compound, symmetry, method, result
hexagonal LuHI₂, P6₃/mmc, hybrid DFT (HSE06), calculated monolayer band gap 4.29 eV
monoclinic GdNO₅H₂, P2₁, hybrid DFT (HSE06), calculated monolayer band gap 5.92 eV
V2O5, P1, hybrid DFT (HSE06), calculated monolayer band gap 3.90 eV
C8H7KO2S, P21/c, hybrid DFT (HSE06), calculated monolayer band gap 4.37 eV
rhombohedral Pb₂RaP₂, R3̄m, hybrid DFT (HSE06), calculated monolayer band gap 1.36 eV
trigonal Ca₂PoI₂, P3̄m1, hybrid DFT (HSE06), calculated monolayer band gap 3.15 eV
trigonal SnGeAsP, P3m1, hybrid DFT (HSE06), calculated monolayer band gap 1.48 eV
monoclinic AlIn₂BiSe₆, C2/c, hybrid DFT (HSE06), calculated monolayer band gap 2.36 eV
SiTe, P-3m1, r2SCAN+rVV10, calculated monolayer band gap 2.09 eV; calculated minimum direct band gap of the monolayer 2.26 eV
rhombohedral Sr₂SeBr₂, R3̄m, hybrid DFT (HSE06), calculated monolayer band gap 4.45 eV
triclinic NbKH₂Cl₈, P1̄, hybrid DFT (HSE06), calculated monolayer band gap 3.55 eV
triclinic CH₆CaN₂O₁₀Re₂, P1̄, hybrid DFT (HSE06), calculated monolayer band gap 5.31 eV
hexagonal LaHBr₂, P6₃/mmc, hybrid DFT (HSE06), calculated monolayer band gap 5.16 eV
C20H12CuN2O4, C2/c, hybrid DFT (HSE06), calculated monolayer band gap 3.51 eV
triclinic CrPd₂O₆, P1̄, hybrid DFT (HSE06), calculated monolayer band gap 1.83 eV
monoclinic C₇H₁₂AgNO₃S, C2, hybrid DFT (HSE06), calculated monolayer band gap 4.61 eV
orthorhombic RbH₂SeI, Pmma, hybrid DFT (HSE06), calculated monolayer band gap 4.49 eV
tetragonal MoCu₂Se₄, P4̄2m, hybrid DFT (HSE06), calculated monolayer band gap 1.65 eV
monoclinic GaAgP₂S₆, C2, hybrid DFT (HSE06), calculated monolayer band gap 2.41 eV
AuInTe2, Pbcn, hybrid DFT (HSE06), calculated monolayer band gap 2.34 eV
rhombohedral MgCaAsI, R3̄m, hybrid DFT (HSE06), calculated monolayer band gap 2.54 eV
C8H8BiCl3N4, P-1, hybrid DFT (HSE06), calculated monolayer band gap 3.57 eV
triclinic VP₂S₆, P1, hybrid DFT (HSE06), calculated monolayer band gap 1.47 eV
triclinic YPSe₂S₂, P1̄, hybrid DFT (HSE06), calculated monolayer band gap 2.66 eV